Simulation summary

According to r²SCAN on HSE06 geometries, substitutional W on the Hf site in polar orthorhombic hafnium(IV) oxide (#29) (charge +1, spin 1/2, about C1 symmetry, nucleus: Hf with 7 O at 2.03 to 2.30 Å, 3.93 Å from the atom with the most spin) (remark: the electron may be partly the host's own) has a net spin within the atom's Voronoi cell of 0.006 electrons.

According to PBEsol on HSE06 geometries, substitutional Ag on the Si site in beta-carborundum (3C polytype, charge +1, spin 1, about C3v symmetry, nucleus: Si with 4 C at 1.85 to 1.88 Å, 1.85 Å from the atom with the most spin, mean of 6 alike) has a net spin within the atom's Voronoi cell of 0.016 electrons.

According to PBEsol on HSE06 geometries, substitutional Ni on the Al site in aluminium nitride (charge -2, spin 1/2, about Cs symmetry, nucleus: Ni with 4 N at 2.06 to 2.18 Å, part of the defect and with the most spin) has a net spin within the atom's Voronoi cell of 0.880 electrons.

According to DD-PBE0 on HSE06 geometries, the complex formed by substitutional F on the O site and substitutional N on the O site in hafnium zirconate (#7) (polar orthorhombic phase, Hf and Zr in alternate (001) planes, charge -1, spin 1/2, on the O site with 1 Hf and 2 Zr at a mean 2.11 Å and the O site with 2 Hf and 2 Zr at a mean 2.19 Å, about C1 symmetry, nucleus: Hf with 7 O at 2.05 to 2.26 Å, 3.24 Å from the atom with the most spin) has a net spin within the atom's Voronoi cell of 0.077 electrons.